Computed values

At the PBEsol on HSE06 geometries level, a defect pair of lithium replacing gallium and aluminum replacing gallium ($\mathrm{Li_{Ga}}$–$\mathrm{Al_{Ga}}$) in wurtzite gallium nitride (charge -1, spin 1/2, about C1 symmetry, nucleus: Al with 4 N at 1.83 to 1.92 Å, part of the defect, 3.87 Å from the atom with the most spin) (remark: the isotropic part lacks core polarization) shows an isotropic ²⁷Al hyperfine coupling a of -2.10 MHz and an axial ²⁷Al hyperfine coupling b (A∥ = a + 2b) of 0.22 MHz.